DFT results

| crystal | space group | case | method | remark | energy of substitution [eV] |
|---|---|---|---|---|---|
| tetragonal Zn-Ga compound Zn2Ga | I4/mmm | Cd substituting for Ga, 1 in 9 | GGA-PBEsol | - | 0.1 |
| monoclinic Ge11SiC4 | Pm | N substituting for C (site 1 of 4), 1 in 8 | HSE | doubtful: it includes the strain energy of another functional's geometry | 0.2 |
| monoclinic Co-Cu-Al compound Co3CuAl4 | P2/m | Ni substituting for Cu, 1 in 4 | r2SCAN+rVV10 | - | -0.5 |
| tetragonal Ta-Rh-Zn compound TaRh2Zn | I4/mmm | Cu substituting for Rh, 1 in 16 | BEEF-vdW | - | 1.6 |
| cubic V-Rh compound V15Rh | Pm-3m | Ti substituting for vanadium (site 4 of 4), 1 in 30 | PET-MAD-S 1.6 (machine-learned potential) | - | 0.2 |
| zinc-blende ZnS | F-43m | Ti substituting for Zn, 1 in 16 | r²SCAN | - | 0.1 |
| cubic palladium sulfide (Pd3S4) | Fd-3m | Se substituting for S, 1 in 32 | GGA-PBEsol | - | 0.1 |
| monoclinic Hf5S4Se4Te2 | Cm | Sb substituting for Se (site 3 of 4), 1 in 8 | r2SCAN+D3(BJ)+SOC | doubtful: it includes the strain energy of another functional's geometry | 2.7 |